Calculated properties

Task: estimate the r2SCAN result for solute Pd atoms in TaN (space group P-6m2) (element-rich limits at μ_i = μ_i(pure element) or where a vacancy formation energy reaches zero, other compounds neglected) (remark: this method missed its lab check; this route is in doubt).
Answer: equilibrium activation energy for diffusion by the N vacancy mechanism, relative to its most stable site (Ta-rich limit) 9.13 eV and Q (V_N mechanism, equilibrium, N-rich, from the most stable site) 17.09 eV